First-principles data

formula, symmetry, system, theory, remark, result
orthorhombic perovskite yttrium scandate, -, "(112)-oriented surface, against: SiC", "HSE06, as a correction to r2SCAN", -, ionisation energy by HSE06 7.44 eV; electron affinity by HSE06 1.07 eV
SrLaPt₆P₂, #99, -, DFT-r2SCAN, -, energy of formation -1.0 eV/atom
Zn₃Sn(CN₂)₄, #5, (013)-oriented surface, DFT-r2SCAN, perhaps lowered by a distortion, surface energy 0.2 J/m2
RbGeOF, Pna21, -, DFT-HSE06, -, calculated band gap 4.2 eV